| Compound | Space group | Case | Theory | Remark | ⁶⁷Zn isotropic hyperfine interaction A_iso [MHz] | ⁶⁷Zn dipolar hyperfine coupling T (A∥ = a_iso + 2T) [MHz] |
|---|---|---|---|---|---|---|
| wurtzite ZnO | P63mc | O self-interstitial, charge +1, spin 1/2, about C1 symmetry, nucleus: Zn with 4 O at 1.97 to 1.98 Å, 2.92 Å from the atom with the most spin | r²SCAN on HSE06 geometries | the isotropic part lacks core polarization | -1.49 | 0.29 |
| monoclinic InGaZnO4 | P2/m | Sn–vacancy defect pair (Sn_{Ga}–Vac_{Zn}), Ga and Zn ordered in rows, charge 0, spin 1/2, about C1 symmetry, nucleus: Zn with 4 O at 1.96 to 2.01 Å, 4.4 Å from the atom with the most spin | r²SCAN on HSE06 geometries | this charge is never the stable one; the isotropic part lacks core polarization | -4.89 | 0.88 |